At the WC level, Ti$_2$Pt$_{12}$ZnGa (I4/mmm, No. 139) (remark: doubtful: it includes the strain energy of another functional's geometry) shows an enthalpy of mixing ΔH$_{mix}$ from the P4/mmm end members TiPt$_6$Ga and TiPt$_6$Zn of -1.523 meV atom⁻¹.
At the r2SCAN meta-GGA level, C substituting for N (site 2 of 3) in In4N3P (Pm) (1 in 12) (remark: doubtful) shows a net spin magnetic moment per cell of 0.185 Bohr magnetons and a maximum spin magnetic moment on a single atom of 0.030 Bohr magnetons.
According to PET-OMat-S (machine-learned potential), Zr$_4$Ta$_4$Rh (I4/mmm, No. 139) has a formation energy from the elements of 0.03 eV per atom.
According to AM05, La2Zn2AlIn (Cm) has an average DOS within approximately ±0.4 eV of the Fermi level of 0.644 states/eV per atom.
According to HSE06 hybrid DFT, an As dopant on a Nb site ($\mathrm{As_{Nb}}$) in A15 triniobium aluminide (1/24 substitution) has a substitution energy E$_{sub}$ of -1.09 eV.
According to r2SCAN meta-GGA, a Co dopant on an Ir site ($\mathrm{Co_{Ir}}$) in RuIr$_3$ (Pm-3m, No. 221) (1/24 substitution) has an average DOS within approximately ±0.4 eV of the Fermi level of 0.862 states/eV per atom, a spin polarization near the Fermi level of -1.62 %, a net spin magnetic moment per cell of 2.355 Bohr magnetons and a maximum spin magnetic moment on a single atom of 1.930 Bohr magnetons.
In experiments on undoped ZnSe (wurtzite, P63mc), the band gap is 2.8 eV. At the DD-PBE0 level, a Ge dopant on a Zn site ($\mathrm{Ge_{Zn}}$) in wurtzite zinc(II) selenide (1/18 substitution) shows a calculated largest gap near E$_F$ of 1.723 eV and a calculated HOMO-LUMO gap of 1.723 eV.
At the r2SCAN meta-GGA level, ZrGe$_2$O$_6$ (10-10) (P-31m, No. 162) (thickness t = 12.7 Å) shows a surface energy σ of 1.68 J m-2.